Computed values

compound & space group & case & method & remark & result \\
\hline
amorphous Si$_{3}$N$_{4}$ surface terminated with 4.3 NH$_{2}$ and 4.3 NH groups per nm² & - & band of the antisymmetric N-H stretch of NH2 bonded to Si (the higher in wavenumber of 2 such; one mode per cell) at the reacting site before the step N-H* + HfCl4 → N-HfCl3* + HCl, lateral cell size 1.2 nm² & rev-vdW-DF2 & not checked against measurements; one small patch, and a learned potential made the glass & IR intensity per cell with the field normal to the surface 3.0 km/mol \\
Sn(CH$_{3}$)$_{4}$ + SiF$_{2}$ → Sn(SiF$_{2}$CH$_{3}$)(CH$_{3}$)$_{3}$ (insertion, gas phase) & - & - & PW6B95-D3(BJ)//ωB97X-D3(BJ) & the same calculation in ωB97M-V missed its lab check on activation energies & ΔH‡ (298 K, singlet path, vs. separated reactants) 65.7 kJ/mol \\
S at the coincidence interface of Cu(111) with W(110) & - & substituting on the most open Cu site, one solute atom per 1.11 nm², matched at 10:8 surface cells, rotated by 5.3°, W strained by -0.3% and -2.3% & r²SCAN & not checked against measurements; an idealized interface, with no sites tried inside the W & E$_{seg}$ vs. substitutional solute in bulk Cu (E$_{seg}$ < 0: segregation favored) -0.51 eV \\
the reaction cyclo[CCHCHCHCHCH]* + O* → cyclo[CCCHCHCHCH]* + OH* on Rh(100) & - & - & harmonic transition-state theory on rev-vdW-DF2 & this method missed its lab check on barriers & common logarithm of the rate constant of the forward reaction in s⁻¹ per site, at 200 °C and unit coverages 4.0; common logarithm of the rate constant of the forward reaction in s⁻¹ per site, at 300 °C and unit coverages 5.5; common logarithm of the rate constant of the forward reaction in s⁻¹ per site, at 400 °C and unit coverages 6.6; base-10 logarithm of the per-site reverse rate constant in s⁻¹ at 300 °C and unit coverages 5.0 \\
amorphous La2Si2O7 & - & reaction La-O + NH3 → La-NH2 + H-O of one molecule with one La-O bond, at one 2.16 Å bond picked for a low transition state and for a low product, with the attacked La bonded to 6 O, and the leaving O to 3 La at angles of 127° and 138° to the bond & PBE0-D3(BJ) on r2SCAN+rVV10 geometries & the same calculation in r2SCAN+rVV10 missed its lab check on reaction energies; a learned potential made the glass; other bonds change too; the search is unsure in glasses with a metal; the attacked bond doesn't fully break & E(product) − E(empty glass) − E(free molecule) -0.36 eV \\
sphalerite zinc telluride & - & Ag in an interstitial position & r2SCAN+rVV10 with HSE06 band edges & a lower state may be missing; the guest may have taken a host atom's site & lowest thermodynamically stable charge state -1 e \\
monoclinic (P21/c) HfO2 with Y on 3.12% of the cation sites and P on 3.12% of the cation sites & - & stress-free, one quasi-random Hf30YPO64 cell & r2SCAN+rVV10 & not checked against measurements & ⟨ε$_{∞}$⟩ 4.45 \\
ordered inverse spinel zinc orthostannate & #91 & substitutional W on the Sn site & HSE & - & full width at half maximum of the emission band at 300 K for hole capture at charge +1 0.68 eV \\
α-gallium nitride & - & pair made of substitutional Sc on the Ga site and substitutional B on the Ga site, charge 0, Cs symmetry, local vibrational mode: the 3rd highest of 6, mostly of atoms other than the defect's B, in a phonon gap & r²SCAN & its lab check passed, but had no case like this & harmonic frequency ω 463 1/cm; harmonic vibrational frequency with the defect's ¹¹B replaced by ¹⁰B 465 1/cm; harmonic frequency ω with nitrogen-15 substituted for one nitrogen-14 atom at a distance of 1.75 Å from the defect's boron 457 1/cm \\
diamond cubic silicon & - & pair made of Ni in an interstitial position and substitutional As, N↑ − N↓ equivalent to 0 μB at q = +1 and 1 μB at q = 0 & r²SCAN & the pair isn't bound at some charges; depends on the cell's size; such values missed their lab check & full width at half maximum of the emission band at 0 K for hole capture at charge 0 0.03 eV \\
bare HfO$_{2}$($\bar{1}$11) slab of the monoclinic polymorph & - & reaction MoCl5 → MoCl4* + Cl* (dissociative adsorption), 1.31 nm² slab cell & rev-vdW-DF2//r2SCAN+rVV10 & not checked against measurements; the product has a lower form & ΔE$_{rxn}$ from the separated reactants to the product -3.16 eV \\
Ga vacancy near the Si$_{3}$N$_{4}$/Al$_{0.25}$Ga$_{0.75}$N interface, polar faces & - & Al$_{0.25}$Ga$_{0.75}$N side of interface 1 (metal face (0001), against Si$_{3}$N$_{4}$), 3.2 Å deep, coordinated by 4 N & HSE & one site in one model; the defect moves or rebonds away from this site; includes a wider rearrangement of the stack; a broken-symmetry spin state; this method missed its lab check & effective correlation energy U (negative for negative-U behavior), charge state +2 -0.25 eV; effective correlation energy U (negative for negative-U behavior), charge state +1 0.03 eV \\
the gas-phase dissociative electron attachment e⁻ + TaF5(NCMe) → TaF4(NCMe)⁻ (rearranged) + F & - & NCMe: acetonitrile & PBE0-D3(BJ)//ωB97X-D3(BJ) & not checked against measurements & thermochemical threshold E$_{th}$(0 K) 3.11 eV \\
cleavage of the Y–O bond by H$_{2}$O$_{2}$ (O–O bond retained) in water for the Y(OH)$_{2}$(H$_{2}$O)-OY(OH)$_{2}$(H$_{2}$O) cluster model of Y$_{2}$O$_{3}$ & - & 3 added explicit waters, c(etchant) = 1 mol/L, via initial addition of the new group to the metal & PBE0-D3(BJ)/SMD//B3LYP-D4 & this method missed its lab check; the metal has fewer neighbors than in many solids, so may react far more easily than its film; the metal may hold too few waters; ωB97M-V's barriers on metals are below measured ones; forms with a further bridge, which can be much lower, were left out & Gibbs free energy barrier at 25 °C (largest rise from the reactants or any preceding minimum, including off-path minima) 39.6 kJ/mol; log10 of the Eyring rate constant per bond (s⁻¹) at 25 °C and 1 M etchant 5.9 \\
the third transition state in the aqueous cleavage of the Si-N bond of SiF3-NHCH3 (a cluster model of SiCN) by water & - & 3 further explicit waters, in pure water, associative path; at this point: 2 H transfers & ωB97M-V/SMD//B3LYP-D4 & - & Si-N Wiberg bond order (bond to the leaving group) 0.69; central Si atomic charge (IAO) 1.96 e; IAO charge on the leaving N -0.84 e \\
arsenic triselenide & #12 & Pt in an interstitial position & r2SCAN+rVV10 & - & Q$_{Bader}$(Pt), q = +4 0.19 e; Q$_{Bader}$(Pt), q = +2 -0.03 e; Q$_{Bader}$(Pt), q = 0 -0.19 e; Q$_{Bader}$(Pt), q = -2 -0.23 e \\
a free-standing (011) film of 8 cation layers cut from polar orthorhombic (Pca21) Hf0.5Zr0.5O2 & - & polar axis c, Hf and Zr in alternate planes, with 1 × (O replaced by NH) on each face per 37 Å² cell & r2SCAN on r2SCAN+rVV10 geometries & not checked against measurements & ΔE$_{bulk}$ of the parent phase relative to the m-phase (P21/c) 54.6 meV per cation \\
La-on-Hf substitutional defect near the amorphous HfO$_{2}$/amorphous SiO$_{2}$ heterointerface & - & distance to interface 2 = 0.4 Å, in a-SiO$_{2}$, O coordination number 7 & HSE & one site in one model; shallow levels aren't counted & q for E$_{VBM}$ ≤ E$_{F}$ ≤ E$_{CBM}$ in a-HfO$_{2}$ -1 e \\
free-standing wurtzite (P6_3mc) ZnO(0001) slab with 6 cation layers & - & 2×2 supercell, 3 F⁻ adsorbed on the positive surface and as many H⁺ on the negative surface per 36 Å² cell & r2SCAN+rVV10 & not checked against measurements & separation of cation layers 1 and 2 (layer 1 at the face with positive polarization charge) 2.710 angstrom; separation of cation layers 2 and 3 (layer 1 at the face with positive polarization charge) 2.644 angstrom; separation of cation layers 3 and 4 (layer 1 at the face with positive polarization charge) 2.639 angstrom; separation of cation layers 4 and 5 (layer 1 at the face with positive polarization charge) 2.639 angstrom; separation of cation layers 5 and 6 (layer 1 at the face with positive polarization charge) 2.645 angstrom \\
N diffusion along the Σ11 (113)[1-10] symmetric tilt grain boundary in fcc Ag & - & - & GGA-PBEsol & the same calculation in r2SCAN missed its lab check & segregation energy relative to the most stable site in bulk Ag (negative = favourable) -0.48 eV \\
platinum dialuminide & #225 & cubic fluorite phase, [211] tensile loading, zero lateral and shear stresses & r²SCAN & past the first instability in r2SCAN & true axial stress σ$_{t}$ under 7.5% tensile strain 7.67 GPa; true axial stress σ$_{t}$ under 8.1% tensile strain 7.94 GPa; true axial stress σ$_{t}$ under 8.8% tensile strain 7.82 GPa; true axial stress σ$_{t}$ under 10% tensile strain 4.75 GPa \\
wurtzite aluminum nitride & - & pair made of substitutional Ga on the Al site and substitutional Ca on the Al site, charge +1, spin 1, about C1 symmetry, nucleus: N with 2 Al at 1.90 to 1.93 Å, 1 Ga at 1.95 Å and 1 Ca at 2.22 Å, with the most spin & DD-PBE0 on HSE06 geometries & - & isotropic part of the nitrogen-14 hyperfine tensor 11.8 MHz; ¹⁴N anisotropic hyperfine constant b (A∥ = a + 2b) 18.0 MHz; ¹⁴N nuclear quadrupole coupling constant 4.89 MHz; net spin within the atom's Voronoi cell 0.755 electrons \\
clean (110) surface of tungsten & - & C atom (in C4H12N2Ti; bonded to 3 H and N; one of 4 alike) of the adsorbed product of the step Ti(NMe2)3* → Ti(NMe2)2* + NMe2* (earlier: Ti(NMe2)4 dissociates at its bond to NMe2), surface concentration Γ = 0.88 nm⁻² & r2SCAN+rVV10 & the product may have lower forms & min. C-H bond distance 1.09 angstrom; maximum C–H bond length 1.10 angstrom; carbon–nitrogen bond length 1.47 angstrom; vertical offset Δz from the highest non-H atom of the pre-adsorption surface 3.2 angstrom \\
near-interface Ge dangling bond with two Si and one Ge back-bonds at SiO$_{2}$ on strain-relaxed Si$_{0.25}$Ge$_{0.75}$(001) & - & 1.4 Å into the Si0.25Ge0.75 from interface 1, total charge +1, reaction: Ge-H → bare Ge + H in a nearby bond & r²SCAN & one path at one site in one model; the same calculation in HSE06 missed its lab check & reverse reaction barrier 0.53 eV \\